Crystal	Space group	Case	Method	Remark	Result
ordered Ge₀.₁₂₅Si₀.₈₇₅	I-42m, tetragonal	neutral Si monovacancy (site 1 of 3), cell size N_atoms = 32	r²SCAN	-	average outward displacement of the defect's nearest neighbors -0.111 Å; maximum host-atom displacement 0.128 Å
WVS₃Se	P3m1, trigonal	neutral S-on-W antisite defect, cell size N_atoms = 24	PBE+D3(BJ)	-	average outward displacement of the defect's nearest neighbors 0.050 Å; maximum host-atom displacement 0.130 Å
InGaAl₈As₁₀	P1, triclinic	neutral As monovacancy (site 8 of 10), cell size N_atoms = 40	GGA-PBE	-	average outward displacement of the defect's nearest neighbors -0.288 Å; maximum host-atom displacement 0.471 Å
rock salt ZnO	Fm-3m, cubic	neutral O monovacancy, cell size N_atoms = 54	GGA-PBEsol	-	average outward displacement of the defect's nearest neighbors -0.067 Å; maximum host-atom displacement 0.067 Å
HfZrNbN₃	I4mm, tetragonal	neutral Nb-on-Hf antisite defect, cell size N_atoms = 30	r²SCAN	-	average outward displacement of the defect's nearest neighbors 0.052 Å; maximum host-atom displacement 0.098 Å
InAl₆P₇	Cm, monoclinic	neutral In-on-Al antisite defect (site 4 of 6), cell size N_atoms = 42	GGA-PBEsol	-	average outward displacement of the defect's nearest neighbors 0.135 Å; maximum host-atom displacement 0.144 Å
Mg14SiBi	Amm2	neutral Mg vacancy (site 5 of 7), 32-atom cell	GGA-PBE	-	average outward displacement of the defect's nearest neighbors -0.046 Å; maximum host-atom displacement 0.740 Å
ordered GaTe₀.₂₅Se₀.₇₅	P3m1, trigonal	neutral Se monovacancy (site 2 of 3), cell size N_atoms = 32	r2SCAN+D3(BJ)	-	average outward displacement of the defect's nearest neighbors -0.143 Å; maximum host-atom displacement 0.145 Å
ordered Ge₀.₆₂₅Si₀.₃₇₅	P3m1, trigonal	neutral Ge monovacancy (site 1 of 5), cell size N_atoms = 32	GGA-PBEsol	-	average outward displacement of the defect's nearest neighbors -0.327 Å; maximum host-atom displacement 0.492 Å
ordered W₀.₅Mo₀.₅Al₅	P312, trigonal	neutral Al monovacancy (site 4 of 5), cell size N_atoms = 36	GGA-PBEsol	-	average outward displacement of the defect's nearest neighbors -0.025 Å; maximum host-atom displacement 0.137 Å
HfZrSnSe6	P3m1	neutral Se vacancy (site 5 of 6), 36-atom cell	r2SCAN+D3(BJ)	-	average outward displacement of the defect's nearest neighbors 0.066 Å; maximum host-atom displacement 0.066 Å
In₃P₂As	Imm2, orthorhombic	neutral P-on-In antisite defect (next to 1 As and 3 P), cell size N_atoms = 30	GGA-PBEsol	-	average outward displacement of the defect's nearest neighbors -0.123 Å; maximum host-atom displacement 0.184 Å
ordered PtS₀.₈Se₁.₂	P1, triclinic	neutral Pt monovacancy (site 1 of 5), cell size N_atoms = 30	PBE+D3(BJ)	-	average outward displacement of the defect's nearest neighbors -0.065 Å; maximum host-atom displacement 0.441 Å
SiC	Imm2, orthorhombic	neutral C-on-Si antisite defect (site 1 of 3), cell size N_atoms = 30	GGA-PBE	-	average outward displacement of the defect's nearest neighbors -0.165 Å; maximum host-atom displacement 0.426 Å
Al₂Ga₂AsPSb₂	Pm, monoclinic	neutral Al monovacancy (next to 1 As and 3 Sb), cell size N_atoms = 32	GGA-PBE	-	average outward displacement of the defect's nearest neighbors -0.381 Å; maximum host-atom displacement 0.504 Å
MoSiC₂	P-4m2, tetragonal	neutral C-on-Si antisite defect, +1% biaxial strain in the (001) plane of the ordered structure, 32-atom supercell	GGA-PBE	-	average outward displacement of the defect's nearest neighbors -0.317 Å; maximum host-atom displacement 0.318 Å
Si₅C	Imm2, orthorhombic	neutral C monovacancy, cell size N_atoms = 30	GGA-PBEsol	-	average outward displacement of the defect's nearest neighbors -0.077 Å; maximum host-atom displacement 0.463 Å
ordered Ge₀.₇₅Si₀.₂₅	R3m, rhombohedral	neutral Ge-on-Si antisite defect, cell size N_atoms = 28	GGA-PBEsol	-	average outward displacement of the defect's nearest neighbors 0.041 Å; maximum host-atom displacement 0.041 Å
ilmenite-type NiTiO₃	-	neutral Ti monovacancy, cell size N_atoms = 40	GGA-PBEsol	not the ground state	average outward displacement of the defect's nearest neighbors 0.184 Å; maximum host-atom displacement 0.247 Å
ordered Mg₀.₂₅Zn₀.₇₅O	Amm2, orthorhombic	neutral Zn monovacancy (site 2 of 2), cell size N_atoms = 32	r²SCAN	-	average outward displacement of the defect's nearest neighbors 0.211 Å; maximum host-atom displacement 0.216 Å
M'-YTaO4	P2/c	neutral O vacancy (4-fold site), 24-atom cell	GGA-PBEsol	doubtful: the result may have an error that comes from the set-up or the analysis	average outward displacement of the defect's nearest neighbors -0.034 Å
Mo₃ReS₇Te	P3m1, trigonal	neutral S monovacancy (site 5 of 7), cell size N_atoms = 36	r2SCAN+D3(BJ)	-	average outward displacement of the defect's nearest neighbors -0.023 Å; maximum host-atom displacement 0.121 Å
InGa₂AlAs₄	P-4m2, tetragonal	neutral As monovacancy (next to 2 Ga and 2 In), cell size N_atoms = 64	r²SCAN	-	average outward displacement of the defect's nearest neighbors -0.207 Å; maximum host-atom displacement 0.560 Å
ordered Ge₀.₂Si₀.₈	C2/m, monoclinic	neutral Si monovacancy (site 2 of 4), cell size N_atoms = 30	GGA-PBE	-	average outward displacement of the defect's nearest neighbors -0.196 Å; maximum host-atom displacement 0.278 Å
TiNbRu₂	Fm-3m, cubic	neutral Ti-on-Nb antisite defect, cell size N_atoms = 32	GGA-PBEsol	-	average outward displacement of the defect's nearest neighbors -0.024 Å; maximum host-atom displacement 0.024 Å
LaCu₂Ge₂	I4/mmm, tetragonal	neutral Ge monovacancy, cell size N_atoms = 25	r²SCAN	-	average outward displacement of the defect's nearest neighbors -0.120 Å; maximum host-atom displacement 0.160 Å
CuIn5Se8	F-43m	neutral In vacancy (4-fold site), 28-atom cell	r²SCAN	-	average outward displacement of the defect's nearest neighbors -0.110 Å; maximum host-atom displacement 0.207 Å
InS	R3m, rhombohedral	neutral S monovacancy (site 1 of 2), cell size N_atoms = 28	PBE+D3(BJ)	-	average outward displacement of the defect's nearest neighbors -0.280 Å; maximum host-atom displacement 0.310 Å
TiNbSi₄	F222, orthorhombic	neutral Ti-on-Nb antisite defect, cell size N_atoms = 36	GGA-PBEsol	-	average outward displacement of the defect's nearest neighbors -0.024 Å; maximum host-atom displacement 0.044 Å
NaCdSb	Pnma, orthorhombic	neutral Na monovacancy, cell size N_atoms = 24	r²SCAN	-	average outward displacement of the defect's nearest neighbors -0.032 Å; maximum host-atom displacement 0.103 Å
BaPtP	P2₁3, cubic	neutral Pt monovacancy, cell size N_atoms = 24	LDA	-	average outward displacement of the defect's nearest neighbors 0.121 Å; maximum host-atom displacement 0.127 Å
ordered Sn₀.₁₂₅Si₀.₈₇₅	P-43m, cubic	neutral Sn monovacancy, cell size N_atoms = 32	GGA-PBE	-	average outward displacement of the defect's nearest neighbors -0.263 Å; maximum host-atom displacement 0.263 Å